First-principles data

Formula & Theory & Remark & Separation energy [J/m^2] \\
\hline
the (011) twin boundary in monoclinic ZrO2 & DFT (r2SCAN) & not checked against measurements; the cut leaves faces that lie above the crystal's plain ones; may depend on the cell's size & 2.89 \\